Simulation summary

compound	system	theory	remark	initial-state chemical shift of the O 1s binding energy from its mean in the defect-free film [eV]	initial-state chemical shift of the O 1s XPS binding energy from the same atom's defect-free value [eV]
amorphous oxide with a metal composition of In:Ga:Zn = 2:1:2	O atom (bonded to 2 Ga and 1 Zn; to 1 In and 2 Ga without the defect; 2.82 Å from the defect) at an O vacancy (charge 0; the missing O was bonded to 1 In and 2 Ga; nearest metals Ga at 1.2 Å, In at 1.9 Å, Ga at 2.1 Å, Ga at 3.3 Å and Zn at 3.4 Å)	r²SCAN	not checked against measurements; a learned potential made the glass; it may ionize in a larger cell; with the core hole its sign may differ	-0.30	-0.32